DFT results

Compound, Symmetry, System, Theory, Remark, Result
ordered Zr0.25Ti0.75O2, "C222, No. 21", "neutral O monovacancy (site 2 of 3), 36-site supercell", r2SCAN, doubtful, net spin moment of the cell 1.998 μB
ordered AlAs0.5Sb0.5, "P3m1, No. 156", "neutral Sb monovacancy, 36-site supercell", PBE, doubtful, net spin moment of the cell 0.375 μB; largest spin moment on one atom 0.077 μB
ordered Hf0.25Zr0.25Ti0.5O2, "Pmm2, No. 25", "Nb dopant on a Ti site (site 1 of 2), 1/4 substitution", PBE, doubtful, net spin moment of the cell 0.250 μB; largest spin moment on one atom 0.059 μB
YNiSb, F-43m, "neutral Ni-on-Sb antisite, 24-atom cell", PBEsol, doubtful, net spin moment of the cell 0.083 μB; largest spin moment on one atom 0.043 μB
ordered Si0.75Ge0.25O2, "C2, No. 5", "neutral Si monovacancy (site 2 of 2), 24-site supercell", PBE+D3(BJ), -, net spin moment of the cell 4 μB; largest spin moment on one atom 0.932 μB
pyrophanite (manganese(II) titanate), "R-3, No. 148", "In dopant on a Ti site, 1/8 substitution", PBEsol, -, net spin moment of the cell 0.999 μB; largest spin moment on one atom 4.226 μB
Be4TeO7, "F-43m, No. 216", "P dopant on an O site (4-fold site), 1/28 substitution", PBEsol, "doubtful: the moment doesn't fit the electron count, so bands are partly filled on this k-mesh", net spin moment of the cell 1.517 μB; largest spin moment on one atom 0.453 μB
ordered Sr0.5Ca0.5Au2O4, "I-4, No. 82", "Cl dopant on an O site (site 2 of 2), 6.25% Cl doping", PBEsol, "doubtful: the moment doesn't fit the electron count, so bands are partly filled on this k-mesh", net spin moment of the cell 0.811 μB; largest spin moment on one atom 0.167 μB
Sc3Ga2AlN6, Cm, "neutral Sc vacancy (site 1 of 3), 36-atom cell", r2SCAN+rVV10, -, net spin moment of the cell 2.999 μB; largest spin moment on one atom 0.631 μB
Ge3Si3N8, Cc, "neutral Si vacancy (site 1 of 3), 28-atom cell", MS2, -, net spin moment of the cell 2 μB; largest spin moment on one atom 0.289 μB
tetragonal BaTiO3, P4mm, "neutral Ti vacancy, 30-atom cell", PBEsol, -, net spin moment of the cell 3.998 μB; largest spin moment on one atom 0.369 μB
rutile TiO2, P42/mnm, "N substituting for O, 1 in 16", PBE+U, doubtful, net spin moment of the cell 1 μB
ZnN2O6, "Pa-3, No. 205", "Ga dopant on a Zn site, 1/4 substitution", revPBE, -, net spin moment of the cell 1 μB; largest spin moment on one atom 0.045 μB
Ni4MnCu3, "I4/mmm, No. 139", "Pd dopant on a Cu site (next to 4 Cu and 8 Ni), 16.7% Pd doping", PW91, -, net spin moment of the cell 10.77 μB; largest spin moment on one atom 3.376 μB
α-cristobalite SiO2, P41212, "neutral Si vacancy, 24-atom cell", PBEsol+D3(BJ), -, net spin moment of the cell 4 μB; largest spin moment on one atom 0.861 μB
Hg6S3Se2Te, "P3m1, No. 156", "P dopant on a S site (site 3 of 3), 8.33% P doping", PBE, doubtful, net spin moment of the cell 0.392 μB; largest spin moment on one atom 0.043 μB
B20 cobalt monosilicide, -, "neutral Si monovacancy, 32-site supercell", PBEsol, "doubtful: the moment doesn't fit the electron count, so bands are partly filled on this k-mesh", net spin moment of the cell 2.669 μB; largest spin moment on one atom 0.237 μB
GaAl4As5, Imm2, "neutral As vacancy (next to 4 Al), 30-atom cell", PW91, "doubtful: the moment doesn't fit the electron count, so bands are partly filled on this k-mesh", net spin moment of the cell 0.884 μB; largest spin moment on one atom 0.047 μB
Na2MgSe2, Ibam, "As substituting for Se, 1 in 12", PBEsol, -, net spin moment of the cell 0.999 μB; largest spin moment on one atom 0.304 μB
ordered BaTi0.5Zr0.5O3, "Fm-3m, No. 225", "Sb dopant on a Zr site, 1/4 substitution", PBEsol, doubtful, net spin moment of the cell 0.180 μB; largest spin moment on one atom 0.056 μB
KVH3, "Pm-3m, No. 221", "Cr dopant on a vanadium site, 1/8 substitution", mBJ, -, net spin moment of the cell 1 μB; largest spin moment on one atom 3.667 μB
Li2ZrWO6, "R3, No. 146", "Nb dopant on a W site, 1/4 substitution", PBEsol, -, net spin moment of the cell 0.999 μB; largest spin moment on one atom 0.150 μB
BaSrTi2O6, R3m, "neutral O vacancy (6-fold site), 30-atom cell", RPBE, "doubtful: the moment doesn't fit the electron count, so bands are partly filled on this k-mesh", net spin moment of the cell 0.799 μB; largest spin moment on one atom 0.172 μB
β-silicon nitride, -, "O dopant on a N site (site 2 of 2), 1/16 substitution", PBE, doubtful, net spin moment of the cell 0.111 μB; largest spin moment on one atom 0.006 μB